Ta5N6 in No. 193
functional: r2SCAN
percent expansion of the a axis for 1% volume expansion: 0.33
Δc/c_0 in percent at a ΔV/V_0 of 1%: 0.33

monoclinic Nb2CuO6 in No. 14
functional: r2SCAN
percent expansion of the a axis for 1% volume expansion: 0.20
relative change in lattice constant b (%) for a volume expansion of 1%: 0.35
Δc/c_0 in percent at a ΔV/V_0 of 1%: 0.45

Fe5B2P in No. 140
functional: r2SCAN
percent expansion of the a axis for 1% volume expansion: 0.31
Δc/c_0 in percent at a ΔV/V_0 of 1%: 0.38

Ba2Cu2O3 in C2/m
functional: r2SCAN
percent expansion of the a axis for 1% volume expansion: 0.07
relative change in lattice constant b (%) for a volume expansion of 1%: 0.42
Δc/c_0 in percent at a ΔV/V_0 of 1%: 0.43